{"compound": "cubic NbC (niobium monocarbide)", "space_group": "Fm-3m", "system": "O trapped at a vacancy of C, O adjacent to 6 Nb", "method": "PBEsol on rescaled r2SCAN geometries", "remark": "not checked against measurements", "E_b of interstitial O to the vacancy (no ZPE, E_b > 0 for attraction) [eV]": 4.34, "vacancy trap binding energy for the oxygen interstitial (attraction positive, r2SCAN ZPVE included) [eV]": 4.35}
{"compound": "tetragonal Ta4N5", "space_group": "I4/m", "system": "O trapped at a vacancy of Ta, O with 3 Ta and 1 N neighbors, host N shifted to off-lattice positions", "method": "PBEsol on rescaled r2SCAN geometries", "remark": "not checked against measurements", "E_b of interstitial O to the vacancy (no ZPE, E_b > 0 for attraction) [eV]": 1.32, "vacancy trap binding energy for the oxygen interstitial (attraction positive, r2SCAN ZPVE included) [eV]": 1.36}